Calculated properties

Within r2SCAN+rVV10, a top Zn atom (originally bonded to 3 O) carrying 1 HCOO (the surface has 1 H on its O atoms) on bare wurtzite ZnO(10-10) (1.34 nm² cell) is found to have a Bader charge of the Zn atom of 1.33 e, a total net charge on the ligands (Bader) of -0.70 e, a displacement of the Zn atom toward the vacuum of 0.34 angstrom, a length of the shortest bond between Zn and a surface atom of 1.92 angstrom and a number of surface atoms still bonded to the Zn atom of 3.

Within DFT (r2SCAN), Zn$_{\mathrm{Hf}}$ in ordered Hf$_{0.5}$Zr$_{0.5}$O$_{2}$ (P2$_{1}$) (ordered alloy) is found to have a net atomic charge of Zn from Bader analysis, defect charge state 0 of 1.40 e and a net atomic charge of Zn from Bader analysis, defect charge state -2 of 1.40 e.

Within r2SCAN+rVV10, Zn$_{\mathrm{W}}$ in 2H-WSe$_{2}$ (remark: this charge state isn't settled) is found to have a net atomic charge of Zn from Bader analysis, defect charge state 0 of 0.83 e, a net atomic charge of Zn from Bader analysis, defect charge state -1 of 0.85 e and a net atomic charge of Zn from Bader analysis, defect charge state -2 of 0.85 e.

Within r2SCAN+rVV10, a neutral Zn atom on Ga's site in GaN(11$\bar{2}$0) surface without adsorbates (1.14 nm² supercell) is found to have a Bader charge of the Zn atom (in the top atomic layer) of 1.12 e, a Bader charge of the Zn atom (in the second atomic layer) of 1.15 e, a Bader charge of the Zn atom (in the third atomic layer) of 1.13 e, a Bader charge of the Zn atom (in the fourth atomic layer) of 1.14 e and a Bader charge of the Zn atom (in the fifth atomic layer) of 1.14 e.

Within r2SCAN+rVV10, a top Zn atom (originally bonded to 5 F) carrying 1 C2H5 (the surface has 1 F fewer) on ZnF2(110) (1.65 nm² cell) (remark: a state may be metastable) is found to have a Bader charge of the Zn atom of 1.21 e, a total net charge on the ligands (Bader) of -0.34 e, a displacement of the Zn atom toward the vacuum of 0.36 angstrom, a length of the shortest bond between Zn and a surface atom of 2.10 angstrom and a number of surface atoms still bonded to the Zn atom of 5.

Within r2SCAN+rVV10, a top Zn atom (originally bonded to 4 Cl) carrying 2 N2H4 on δ-ZnCl2(100) (1.82 nm² cell) is found to have a Bader charge of the Zn atom of 1.17 e, a total net charge on the ligands (Bader) of 0.40 e, a displacement of the Zn atom toward the vacuum of 2.00 angstrom, a length of the shortest bond between Zn and a surface atom of 2.26 angstrom and a number of surface atoms still bonded to the Zn atom of 1.

Within DFT (r2SCAN), Zn$_{\mathrm{i}}$ in ordered PbZr$_{0.5}$Ti$_{0.5}$O$_{3}$ (R3m) is found to have a net atomic charge of Zn from Bader analysis, defect charge state +2 of 1.18 e and a net atomic charge of Zn from Bader analysis, defect charge state 0 of 0.95 e.

Within DFT (r2SCAN), interstitial Zn in BN (F-43m) (remark: the guest may have taken a host atom's site; may be far off, from a poor partition) is found to have a net atomic charge of Zn from Bader analysis, defect charge state 0 of 1.13 e, a net atomic charge of Zn from Bader analysis, defect charge state -1 of 1.15 e and a net atomic charge of Zn from Bader analysis, defect charge state -2 of 1.13 e.

Within DFT (r2SCAN), Zn$_{\mathrm{i}}$ in cubic Y$_{2}$O$_{3}$ (remark: the guest may have taken a host atom's site) is found to have a net atomic charge of Zn from Bader analysis, defect charge state -2 of -0.85 e.

Zn on Ca's site in CaF2 (Fm-3m) was studied in DFT (r2SCAN) (remark: this charge state isn't settled), where its net atomic charge of Zn from Bader analysis, defect charge state +1 equals 1.54 e.

Within DFT (r2SCAN), Zn on In's site in bixbyite In2O3 (Ia-3) (on the 24d site with 6 O neighbours at a mean 2.19 Å) is found to have a net atomic charge of Zn from Bader analysis, defect charge state +2 of 1.43 e, a net atomic charge of Zn from Bader analysis, defect charge state +1 of 1.38 e, a net atomic charge of Zn from Bader analysis, defect charge state 0 of 1.44 e and a net atomic charge of Zn from Bader analysis, defect charge state -1 of 1.36 e.

Within r2SCAN+rVV10, Zn$_{\mathrm{As}}$ in As$_{2}$Se$_{3}$ (C2/m) (4i Wyckoff site, 6 Se neighbours, mean distance 2.68 Å) is found to have a net atomic charge of Zn from Bader analysis, defect charge state -1 of 0.82 e.

Within r2SCAN+rVV10, Zn$_{\mathrm{i}}$ in InP (indium phosphide) is found to have a net atomic charge of Zn from Bader analysis, defect charge state +2 of 0.72 e.

Zn$_{\mathrm{i}}$ in Si was studied in DFT (r2SCAN) (remark: may be far off, from a poor partition), where its net atomic charge of Zn from Bader analysis, defect charge state +2 equals 0.58 e, its net atomic charge of Zn from Bader analysis, defect charge state +1 equals 0.36 e and its net atomic charge of Zn from Bader analysis, defect charge state 0 equals 0.16 e.

Interstitial Zn in monoclinic ZrO2 (P21/c) was studied in DFT (r2SCAN), where its net atomic charge of Zn from Bader analysis, defect charge state +2 equals 1.24 e and its net atomic charge of Zn from Bader analysis, defect charge state 0 equals 0.48 e.

Zn$_{\mathrm{i}}$ in FeSi-type RuSi (P2$_{1}$3) was studied in DFT (r2SCAN), where its net atomic charge of Zn from Bader analysis, defect charge state +2 equals -0.39 e and its net atomic charge of Zn from Bader analysis, defect charge state +1 equals -0.35 e.